With r²SCAN, we obtain for L21 AgAuZn2 a reflectance at 450 nm of 56 %, a reflectance at 550 nm of 50 %, a reflectance at 633 nm of 93 % and a reflectance at 650 nm of 94 %.
Calculations on TaV5Ga6 (P2/m) with r²SCAN yield a Ta-5d N(E_F) per eV per Ta atom of 0.44, a V-3d N(E_F) per eV per V atom of 0.82, a Ga-4s N(E_F) per eV per Ga atom of 0.028 and a Ga-4p N(E_F) per eV per Ga atom of 0.13.